Calculated properties

At the r2SCAN meta-GGA level, Ga2PdIrBa (space group P4/nmm) shows an electronic density of states at the Fermi level N(EF) of 0.53 per eV per atom.
At the r2SCAN meta-GGA level, IrNi2La6 (space group P21/c) shows an electronic density of states at the Fermi level N(EF) of 0.91 per eV per atom.
At the r2SCAN meta-GGA level, FeCrSc (space group C2/m) shows an electronic density of states at the Fermi level N(EF) of 0.66 per eV per atom.
According to r2SCAN meta-GGA, PtPdY2 (space group P21/m) has an electronic density of states at the Fermi level N(EF) of 0.60 per eV per atom.
According to r2SCAN meta-GGA, tungsten diboride (WB2) (space group R-3m) has an electronic density of states at the Fermi level N(EF) of 0.30 per eV per atom.
According to r2SCAN meta-GGA, FeMgSc3 (space group Pmma) has an electronic density of states at the Fermi level N(EF) of 0.74 per eV per atom.
At the r2SCAN meta-GGA level, ThCe2Si6 (space group P6/mmm) shows an electronic density of states at the Fermi level N(EF) of 0.66 per eV per atom.
According to r2SCAN meta-GGA, BaSr4Nb5O15 (space group P4/mmm) has an electronic density of states at the Fermi level N(EF) of 0.24 per eV per atom.